Simulation summary

an isolated slab with 5 metal-atom layers built from bulk ferroelectric Pca21 ZrO$_2$ in the (111) orientation (polar axis: c, adsorbed H$_2$O: 5 per face, cell area: 46 Å²) was studied in r2SCAN+rVV10 (remark: not checked against measurements), where its mean metal–OH distance for OH bonded to 2 metal atoms at the positive polar face equals 2.20 Å, its average Bader charge of OH coordinated to 2 cations on the positively polarized surface equals -0.72 e, its mean metal–OH distance for OH bonded to 3 metal atoms at the positive polar face equals 2.32 Å, its average Bader charge of OH coordinated to 3 cations on the positively polarized surface equals -0.72 e, its mean Bader charge of H2O bound to no cations (at the polarization's positive face) equals 0.00 e and its average cation–H$_2$O bond length for 1-fold coordinated H$_2$O on the positive polar surface equals 2.45 Å.
Within r2SCAN+rVV10, a free-standing (111) film of 4 cation layers cut from polar orthorhombic (Pca21) Hf0.5Zr0.5O2 (polar axis c, Hf and Zr in alternate planes, with 1 × (OH⁻ added on the positive face and H⁺ added on the negative face) per 45 Å² cell) (remark: not checked against measurements) is found to have a mean distance from OH to its 2 neighboring cations at the surface with negative polarization charge of 2.20 Å and a mean q$_{Bader}$ of OH bound to 2 cations (P− surface) of -0.71 e.
Within r2SCAN+rVV10, a freestanding HfO$_2$ membrane with (100) faces and 6 cation layers, derived from the antipolar orthorhombic Pbca polymorph (indexed with a = 10.0 Å, b = 5.2 Å, c = 5.0 Å, coverage of 1 HF per 26 Å² on each surface) (remark: not checked against measurements) is found to have a mean surface M–(μ_2-OH) distance of 2.09 Å and a mean QTAIM charge of surface OH with 2 nearest-neighbour cations of -0.64 e.
Within r2SCAN+rVV10, a theta-Al$_2$O$_3$ (001) slab model (space group C2/m, 6 cation layers, no substrate) (Miller indices referred to a 11.8 × 2.9 × 5.6 Å cell, 2×1 surface cell, 3 H$_2$O adsorbed per 34 Å² cell on each surface) (remark: not checked against measurements; some molecules are loosely bound and turn easily; sensitive to the arrangement of H) is found to have a mean d(cation–OH) for OH bonded to 2 cations on the face with lower E$_{vac}$ of 1.85 Å, a mean Bader charge on OH coordinated to 2 cations on the lower-vacuum-level side of -0.85 e and a mean Bader charge of H2O bound to no cations (at the face with the lower vacuum level) of 0.00 e.
Within r2SCAN+rVV10, a free-standing (100)-oriented anatase TiO$_2$ film (I41/amd, 8 cation layers thick) ((2×1) cell, 10 H$_2$O(ads)/72 Å² on each side) (remark: not checked against measurements) is found to have a mean surface M–(μ_2-OH) distance of 1.99 Å, a mean QTAIM charge of surface OH with 2 nearest-neighbour cations of -0.60 e, an average Bader charge q of non-cation-bound H$_2$O at the surface of 0.01 e, an average bond length d$_{avg}$ between surface H$_2$O and its 1 coordinating cation of 2.21 Å and a ⟨q$_{Bader}$⟩ of μ_1-H$_2$O at the surface of 0.01 e.